When Ni8Mg (I4/mmm, no. 139) (constrained to the Ni8Al lattice) is calculated with PBEsol, the bulk modulus B0 is 217 GPa.